Task: estimate the ωB97M-V//ωB97X-D3(BJ) result for the gas-phase dissociation Nb(O)H(OiPr)2 → Nb(O)H(OiPr) + OiPr (remark: not checked against measurements).
Answer: bond dissociation energy at 0 K 4.92 eV

Q: What does B2GP-PLYP-D3(BJ)//ωB97X-D3(BJ) give for the gas-phase dissociation Co(CO)2(NO)(SMe2) → Co(CO)(NO)(SMe2) + CO (remark: not checked against measurements)?
A: The bond dissociation energy at 0 K is 1.39 eV.

Task: estimate the r2SCAN-D4//ωB97X-D3(BJ) result for the gas-phase dissociation LaH(NEtMe)2 → La(NEtMe)2 + H (remark: not checked against measurements).
Answer: bond dissociation energy at 0 K 2.85 eV

Task: estimate the PBE0-D3(BJ)//ωB97X-D3(BJ) result for the gas-phase dissociation SbMe2(NEt2) → SbMe2 + NEt2 (remark: not checked against measurements).
Answer: bond dissociation energy at 0 K 2.07 eV

Task: estimate the PBE0-D3(BJ)//ωB97X-D3(BJ) result for the gas-phase dissociation V(SiMe3)Cl3 → VCl3 + SiMe3 (remark: not checked against measurements).
Answer: bond dissociation energy at 0 K 1.64 eV

Q: What does r2SCAN-D4//ωB97X-D3(BJ) give for the gas-phase dissociation Ni(OH)(dmap) → Ni(OH) + dmap (dmap: 1-dimethylamino-2-propoxo) (remark: not checked against measurements)?
A: The bond dissociation energy at 0 K is 4.46 eV.

Q: What does PBE0-D3(BJ)//ωB97X-D3(BJ) give for the gas-phase dissociation NbF5(OMe2) → NbF5 + Me2O (remark: not checked against measurements)?
A: The bond dissociation energy at 0 K is 0.89 eV.

Task: estimate the r2SCAN-D4//ωB97X-D3(BJ) result for the gas-phase dissociation SbMe2(NEtMe) → SbMe2 + NEtMe (remark: not checked against measurements).
Answer: bond dissociation energy at 0 K 1.95 eV

Q: What does r2SCAN-D4//ωB97X-D3(BJ) give for the gas-phase dissociation Mo(NCMe)2 → Mo(NCMe) + MeCN (NCMe: acetonitrile) (remark: not checked against measurements)?
A: The bond dissociation energy at 0 K is 1.91 eV.

Task: estimate the CCSD(T)//ωB97X-D3(BJ) result for the gas-phase dissociation HfCp(OH)2 → HfCp(OH) + OH (remark: not checked against measurements).
Answer: bond dissociation energy at 0 K 5.52 eV

Task: estimate the ωB97M-V//ωB97X-D3(BJ) result for the gas-phase dissociation WCl5(OtBu) → WCl5 + OtBu (remark: not checked against measurements).
Answer: bond dissociation energy at 0 K 2.81 eV

Q: What does r2SCAN-D4//ωB97X-D3(BJ) give for the gas-phase dissociation MoO2Cl2(thf) → MoOCl2(thf) + O (thf: tetrahydrofuran) (remark: not checked against measurements; a ground state's spin is unsure)?
A: The bond dissociation energy at 0 K is 5.96 eV.